DFT results

compound  space group  case  functional  mean atomic volume [Å^3/atom]
CuAlPt₂W₂  P2₁/m, monoclinic  -  PET-OMAD-S (machine-learned potential)  14.5
Pd₆FeHf  P4/mmm, tetragonal  (001) biaxial strain, ε = -2.4%  PET-OMat-S (machine-learned potential)  15.1